Calculated properties

Compound; Space group; Case; Theory; Result
Ta6MnSn2; P-62m; 119Sn Mössbauer spectrum; r2SCAN; "chemical isomer shift of tin relative to SnO2 or CaSnO3 1.51 mm/s; nuclear quadrupole splitting of Sn -0.83 mm/s; Vzz at the Sn nucleus 10.1 ×10²¹ V/m²; asymmetry parameter η of the Sn EFG tensor 0.00"
NiCrCl6; P-31m; -; r²SCAN+U+rVV10; "3d-projected electron count per Ni site in the occupied bands 8.3; centroid of the occupied Ni 3d PDOS (EF = 0) -3.44 eV; 3d-projected electron count per Cr site in the occupied bands 4.5; centroid of the occupied Cr 3d PDOS (EF = 0) -2.35 eV; 3p-projected electron count per Cl site in the occupied bands 5.4; centroid of the occupied Cl 3p PDOS (EF = 0) -2.10 eV"
rhombohedral N2Ti3; R-3c; -; r2SCAN; mean imaginary dielectric constant ε₂ due to interband transitions at wavelengths of 800 to 2500 nm 34
rhombohedral Al5Ba6N; R-3c; -; r2SCAN; "Bader partial charge averaged over Ba sites 1.11 e; Bader partial charge averaged over Al sites -0.97 e; Bader partial charge averaged over N sites -1.85 e"